Simulation summary

cubic potassium bismuthide was studied in r2SCAN meta-GGA, where its density equals 3.39 g/cm³ and its energy above competing phases equals 14 meV/atom. Measurements on K3Bi (hexagonal, P63/mmc) find a density of 2.98 g/cm³ (calculated (X-ray) density). Sr$_2$Zn$_2$Br (No. 194) was studied in r²SCAN+rVV10, where its density equals 4.46 g/cm³ and its cohesive energy equals 2.65 eV/atom.